Computed values

Crystal	Space group	System	Functional	Theoretical VBM–CBM gap [eV]	measured
NiAl	R-3m	-	AM05	0.00	NiAl (CsCl structure, Pm-3m): band gap = 0 eV (metallic, no gap)
trigonal Ti2NbN3	P-3m1, #164	biaxially strained by +2.4% in the (0001) plane	LDA	0.00	-
trigonal Sn4C3Ge	P3m1, #156	biaxially strained by +1.5% in the (11-20) plane	LDA	0.00	-
orthorhombic indium(I) iodide	Cmcm, #63	-	GW (G0W0@PBE)	1.52	-